Computed values

The (010) surface of Ga3NPSb (Cm, monoclinic) (d_slab = 3.7 Å) was studied in HSE06, where its IP equals 5.9 eV.
Within r²SCAN, a 2D sheet of ordered Hf0.6Ti0.4SSe (Cm, monoclinic) (2-layer) is found to have an IP of 5.8 eV.
The (110) surface of ordered Sn0.25Ge0.75 (Pmm2, orthorhombic) (H-terminated 10.6 Å slab) was studied in HSE06, where its IP equals 4.8 eV.
Within HISS, a neutral missing O atom (VO) in a sheet of H3OBr (35-site supercell) (remark: doubtful) is found to have an IP of 8.5 eV.
Within TASK, a 2D sheet of PH4Br (P4/nmm, tetragonal) (2-layer) is found to have an IP of 7.4 eV.
A 2D sheet of SrPb2O2Cl2 (C2/m, monoclinic) (3-layer) was studied in TASK, where its IP equals 6.1 eV.
Within WC, a film, in (100) orientation, of TlHBr2 (thickness ≈ 7 Å, indices referred to the ordered cell, Cl substituted for the outermost Br) is found to have an IP of 6.2 eV.
The (11-20) surface of Al2WO6 (P-31m, trigonal) (d_slab = 7.2 Å) was studied in HLE17 (remark: doubtful: the cell's symmetry or starting geometry may have kept it from a lower structure), where its IP equals 8.8 eV.
The (100) surface of CsPb2Cl5 (Immm, orthorhombic) (d_slab = 6.5 Å) was studied in r²SCAN, where its IP equals 6.3 eV.
Within PBEsol, the (010) surface of BaSn2Te3 (C2/c, monoclinic) (d_slab = 9.9 Å) is found to have an IP of 4.1 eV.
The (110) surface of KF (Pm-3m, cubic) (d_slab = 6.7 Å) was studied in WC, where its IP equals 5.2 eV. As measured, KF (Fm-3m) has an ionisation energy of 10.44 eV (photoelectric threshold).
Within PBEsol+D3(BJ), a sheet of Si2Te2I (P-1) (2 layers) is found to have an IP of 4.5 eV.